Computed values

Crystal; Case; Theory; Remark; Shortest adsorbate-surface Cl(ads)···O(surf) contact (non-bonded) [Å]; Maximum change in Cl–Cl bond length upon adsorption [Å]
Cl2 adsorbed on α-cristobalite SiO2(101) with 2.4 OSiMe3 and 2.4 OH per nm²; coverage 0.61 per nm², intact; r2SCAN+rVV10; "distant slab atoms move, so it may depend on the cell's size; one of several forms of this termination; at best metastable, as a reacted form is lower in r2SCAN+rVV10"; 2.66; 0.018